Calculated properties

C10H13Cl2NO4 [P-1, No. 2] / r2SCAN+rVV10 shifted to the HSE06 gap / refractive index in the long-wavelength limit 1.79 / high-frequency dielectric constant 3.21 / real refractive index (589 nm) 1.92 / Δn(λ → ∞) 0.472 / optical birefringence at 589 nm 0.603 / energy at which direct absorption first reaches 1 per micrometre 2.30 eV
Al4BaSe7 [Pc, No. 7] / r2SCAN+rVV10 shifted to the HSE06 gap / refractive index in the long-wavelength limit 2.34 / high-frequency dielectric constant 5.47 / real refractive index (589 nm) 2.45 / Δn(λ → ∞) 0.033 / optical birefringence at 589 nm 0.037 / Abbe number 17
TaAgCaS4 [Cmcm, No. 63] / r2SCAN+rVV10 shifted to the HSE06 gap / refractive index in the long-wavelength limit 2.38 / high-frequency dielectric constant 5.65 / real refractive index (589 nm) 2.55 / Δn(λ → ∞) 0.179 / optical birefringence at 589 nm 0.225 / Abbe number 9.7
In4Se3S [Pmn21, No. 31] / r2SCAN+rVV10 shifted to the HSE06 gap / refractive index in the long-wavelength limit 2.65 / high-frequency dielectric constant 7.02 / real refractive index (589 nm) 3.26 / Δn(λ → ∞) 0.203 / optical birefringence at 589 nm 0.584 / energy at which direct absorption first reaches 1 per micrometre 2.03 eV